DFT results

Formula, Space group, Case, Method, Remark, Result
surface reaction CH3O_ads → HCHO_ads + H_ads on single-crystal Mo(110), -, -, RPBE//rev-vdW-DF2, -, energy barrier for the surface reaction from the adsorbed initial state 0.97 eV
gaseous ZnCl2(SMe2), -, name: dichloro(dimethyl sulfide)zinc, PBE0-D3(BJ)//ωB97X-D3(BJ), not checked against measurements, vertical ionization potential 9.58 eV; adiabatic ionization energy (cation is a weakly bound complex of fragments) 8.83 eV; adiabatic electron affinity (EA_a) 0.64 eV; negative-ion vertical detachment energy 1.85 eV
an adlayer of atomic Ti on Si-terminated C49-TiSi2(021) (axes a < c < b), -, 1.36 nm² cell, optB88-vdW//rev-vdW-DF2, not checked against measurements, "E_f per adsorbate at 0.7 nm⁻² (average, referenced to bulk Ti) -0.43 eV; E_f per adsorbate at 3.7 nm⁻² (average, referenced to bulk Ti) -0.24 eV; E_f per adsorbate at 18.4 nm⁻² (average, referenced to bulk Ti) -0.05 eV"
Ni atom inserted into amorphous Ni60Nb40, -, "starting positions at the largest voids, after relaxation, mean over sites", PBEsol on r2SCAN geometries, not checked against measurements; a learned potential made the glass; other atoms move most in some hops, "E_sol(TS) of the lowest-barrier hop, ref. bulk Ni 1.39 eV"
gas-phase ligand exchange ScCp3 + AlH3 → ScHCp2 + AlH2Cp, -, -, ωB97X-D3(BJ), -, first reactant's reacting Sc–C bond length 2.51 Å; Mayer bond index for the Sc-C bond that reacts in the first reactant 1.66; Hirshfeld partial charge on the Sc atom of the first reactant 0.43 e; reacting Al-H bond distance in reactant 2 1.59 Å; Mayer bond order of the reacting Al-H bond in the second reactant 0.95; charge on the aluminum centre in the second reactant by Hirshfeld partitioning 0.49 e
monoclinic InGaZnO4, "P2/m, No. 10", "tin–oxygen defect pair (Sn_Ga–O_i), Ga and Zn ordered in rows, charge 0, spin 1/2, about C1 symmetry, nucleus: In with 6 O at 2.14 to 2.22 Å, 4.04 Å from the atom with the most spin", DD-PBE0 on HSE06 geometries, this charge is never the stable one, e²Qq/h of ¹¹⁵In 161 MHz; site spin magnetisation (Voronoi-cell integration) 0.001 electrons
wurtzite GaN co-doped with Li (2.08% of cation sites) and Si (4.17% of cation sites), -, "stress-free, Ga45Si2LiN48 SQS supercell, one configuration", r²SCAN, not checked against measurements, thickness-mode electromechanical coupling coefficient kt² 1.4 %
"clean TiN(100) vs. amorphous Si3N4 (4.3 NH2/nm², 4.3 NH/nm²)", -, "initial uptake of (1-ethyl-1,4-cyclohexadiene)(ethylbenzene)ruthenium after the inhibitor trimethoxy(propyl)silane (100 Pa; a full layer wherever it stays), gas-phase precursor at a pressure of 10 Pa", transition-state theory on r2SCAN+rVV10 (no better than guessing on published processes), "this method missed its lab check on sticking probabilities; first steps on ideal surfaces, not a film's selectivity; one patch of a glass that a learned potential made; the limits are for a further step that takes 1 s or no time; the slab has a lower form; this approach missed its lab check on selectivity", lower end of the estimated range of log10 of the TiN(100) versus Si3N4 uptake-rate ratio at 150 °C -10.6; log10(r_TiN(100)/r_Si3N4) upper bound (150 °C) -8.4
Br⁺ elimination from GaBr2I⁺ in vacuum to yield GaBrI, -, -, ωB97M-V//ωB97X-D3(BJ), not checked against measurements, fragmentation energy at 0 K 5.27 eV
dissociation of gas-phase BiF5⁺ into BiF4⁺ and F, -, -, ωB97M-V//ωB97X-D3(BJ), not checked against measurements, fragmentation energy at 0 K 0.29 eV
isolated system of one neutral neon atom and one neutral chlorine atom, -, "ΔE = E_pair − ΣE_atom, lowest electronic state identified", scalar-relativistic Hartree-Fock, not checked against measurements, potential energy of interaction with the atoms 0.4 Å apart 821.7 eV; potential energy of interaction with the atoms 0.45 Å apart 627.0 eV; potential energy of interaction with the atoms 0.5 Å apart 483.0 eV; potential energy of interaction with the atoms 0.6 Å apart 272.4 eV; potential energy of interaction with the atoms 0.7 Å apart 155.6 eV; potential energy of interaction with the atoms 0.8 Å apart 92.60 eV
isolated system of one neutral ruthenium atom and one neutral thallium atom, -, "ΔE = E_pair − ΣE_atom, lowest electronic state identified", scalar-relativistic LDA, not checked against measurements, potential energy of interaction with the atoms 0.9 Å apart 453.5 eV; potential energy of interaction with the atoms 1 Å apart 284.0 eV
perovskite (SrTiO3)_8 containing 4 substitutional Ba at Sr positions, -, "one quasi-random cell, (001) film at -2% biaxial strain, space group P42mc, pseudocubic axes a ≤ b", LDA, "not checked against measurements; for one orientation of the dopants; the cell is polar, so this may be a frozen ferroelectric's response; omits the quantum motion that keeps real SrTiO3 non-polar; includes local shifts around the defects", polarization P from ionic displacements and formal charges 23.8 μC cm⁻²
low quartz (SiO2), -, "phosphorus–vacancy defect pair (P_Si–V_Si), charge -3, atom: P with 4 O at 1.46 to 1.60 Å, part of the defect", PBEsol ΔSCF on r2SCAN geometries, "such values missed their lab check, which had only other elements; an unsure alignment", P 2p XPS chemical shift vs. P on the Si site (q = +1) -4.38 eV
P-4m2 phase of Si3Ge with aluminum substituted for 2.08% of its germanium atoms (2.5×10²⁰ dopants per cm³), -, "ordered alloy supercell, periodic charge-neutral doping, pristine r2SCAN lattice constants, SOC not included", TASK on r2SCAN geometries, not checked against measurements, energy of the conduction valley at 0.33 of the way from Γ to Z relative to the band edge (undoped host) 0.254 eV; change on doping in the energy of the conduction valley at 0.33 of the way from Γ to Z relative to the band edge -0.013 eV
gas-phase reaction e + Ga(NCO) → Ga⁺ + NCO + 2e, -, -, B2GP-PLYP-D3(BJ)//ωB97X-D3(BJ), not checked against measurements, reaction threshold energy from thermochemistry at 0 K 10.72 eV